Calculated properties

With r2SCAN+U, we obtain for Al4 Ge1 Ni1 O9 (010) [Cc, no. 9] a surface formation energy of 1.94 J m-2.

Calculations on TlScO2 [P21/m] with a learned potential, on a structure that the potential relaxed and DFT didn't yield an equilibrium volume V0 from ML force field relaxation only (no DFT relaxation) of 15.59 Å³/atom, a formation energy from a machine-learning potential on its own relaxed structure without DFT relaxation of -2.609 eV atom⁻¹ and a machine-learned force field energy above the hull of competing phases (MLFF-optimised geometry, not optimised by DFT) of 93 meV atom⁻¹.

With HSEsol, we obtain for Ge1 Mg3 S4 Sc2 [Cm, no. 8] a heat of formation of -1.50 eV atom⁻¹.

Calculations on N39 Nd4 Ti26 [C2/m, no. 12] with DFT-r2SCAN yield a mass density of 4.68 g/cm^3, an energy above the convex hull of competing phases of 63 meV atom⁻¹ and a density of states at the Fermi energy of 0.15 per eV per atom.

Calculations on Ge1 Mn1 O4 [I41md, no. 109] with DFT-HSE06 yield a calculated band gap of 2.49 eV.

Calculations on PbZn6In8Se20 [I-4] with DFT-r2SCAN yield a bulk elastic modulus of 35 GPa.

Calculations on Hf1 Mg1 [P-6m2, no. 187] (face: (0 0 1)) with r2SCAN+rVV10 yield an A({0001})/A_total from the Wulff construction of 30 %.

With DFT-r2SCAN, we obtain for Li1 O2 Y1 (10-14) [R-3m, no. 166] a surface formation energy of 0.81 J m-2.